| formula | space group | system | theory | remark | result |
|---|---|---|---|---|---|
| HfNbNiSi<sub>2</sub>(010) | #12 | 7.6 Å film | r2SCAN meta-GGA | - | near-Fermi-level density of states (DOS, window half-width ≈ 0.2 eV) 0.624 states/eV per atom |
| HfTaS3Se | - | substitutional Nb impurity at the Ta site (Nb_Ta) in a sheet, 1/6 substitution | HSE06 hybrid DFT | - | theoretical max. energy gap near E<sub>F</sub> 0.371 eV |
| CaMgNi<sub>2</sub>In<sub>4</sub> | #38 | - | BEEF-vdW | - | near-Fermi-level density of states (DOS, window half-width ≈ 0.4 eV) 0.437 states/eV per atom |
| GaB<sub>2</sub>P<sub>3</sub> | #44 | - | GGA-PBEsol | - | average volume per atom 14 Å³/atom |
| CdSnGe<sub>2</sub>O<sub>6</sub>(010) | #15 | 10.0 Å film | HSE12s | doubtful: it includes the strain energy of another functional's geometry | surface energy σ 0.4 J m-2 |
| Zr<sub>3</sub>Ni<sub>4</sub>Ge<sub>2</sub>Si<sub>2</sub> | #12 | - | HSE06 hybrid DFT | - | near-Fermi-level density of states (DOS, window half-width ≈ 0.4 eV) 0.276 states/eV per atom |
| Nb<sub>6</sub>Mo<sub>5</sub>Ru(001) | #71 | 13.5 Å film | GGA-PBEsol | - | E<sub>vac</sub> − E<sub>F</sub> 4.6 eV |
| Ti<sub>6</sub>ZnBi | #200 | In replacing Bi, 1 in 4 | HSE06 hybrid DFT | - | near-Fermi-level density of states (DOS, window half-width ≈ 0.4 eV) 0.976 states/eV per atom |
| MnPt2Al | - | (110) film, about 12 Å thick, with Zn for the outermost Al | HSE06 hybrid DFT | - | near-Fermi-level density of states (DOS, window half-width ≈ 0.2 eV) 0.310 states/eV per atom; spin polarization near E<sub>F</sub> -2.77 %; highest spin magnetic moment among all atomic sites 4.543 μB |
| Ga5AlSn | P4/mmm | neutral H interstitial, 28-atom cell, from the pure elements | DFT-LDA | doubtful: it includes the strain energy of another functional's geometry | ΔE<sub>f</sub> 1.1 eV |
| ZrPdIn2 | Cmcm | (001) surface, 6.9 Å film | GGA-PBEsol | - | surface energy σ 1.6 J m-2 |
| BiTe<sub>2</sub>Br<sub>4</sub> | #2 | freestanding sheet, 1 layer | r2SCAN+rVV10 | - | E<sub>vac</sub> − E<sub>CBM</sub> 5.8 eV |